SrLaPt4 (space group F-43m) was studied in DFT-r2SCAN, where its states at Fermi level with spin-orbit coupling equals 0.80 per eV per atom.
Within DFT-r2SCAN, Hf10FeSb5 (space group I422) is found to have a states at Fermi level with spin-orbit coupling of 0.63 per eV per atom.
Within DFT-r2SCAN, Ca2Pt (space group Fm-3m) is found to have a states at Fermi level with spin-orbit coupling of 0.21 per eV per atom and a cohesive energy with spin-orbit coupling of 3.87 eV/atom.
Within DFT-r2SCAN, LaPtAu4 (space group R3m) is found to have a states at Fermi level with spin-orbit coupling of 0.56 per eV per atom.
Within DFT-r2SCAN, HfTi2Ge (space group Cmcm) is found to have a states at Fermi level with spin-orbit coupling of 0.70 per eV per atom.
Within DFT-r2SCAN, NiHf2S4 (space group Fd-3m) is found to have a states at Fermi level with spin-orbit coupling of 0.20 per eV per atom and a cohesive energy with spin-orbit coupling of 5.52 eV/atom.
Within DFT-r2SCAN, La2Ir3AgSn4 (space group P-4m2) is found to have a states at Fermi level with spin-orbit coupling of 0.54 per eV per atom.
Pd12Cu3Au (space group P4/mmm) was studied in DFT-r2SCAN, where its states at Fermi level with spin-orbit coupling equals 1.18 per eV per atom.
Within DFT-r2SCAN, La4FeSn (space group P-1) is found to have a states at Fermi level with spin-orbit coupling of 0.73 per eV per atom.
Mg14ZrBi (space group Amm2) was studied in DFT-r2SCAN, where its states at Fermi level with spin-orbit coupling equals 0.43 per eV per atom.
Within r2SCAN+rVV10, BaLaBi (space group I4/mmm) is found to have a states at Fermi level with spin-orbit coupling of 0.82 per eV per atom.
Y2Pt2Sn (space group P4/mbm) was studied in DFT-r2SCAN, where its states at Fermi level with spin-orbit coupling equals 0.43 per eV per atom.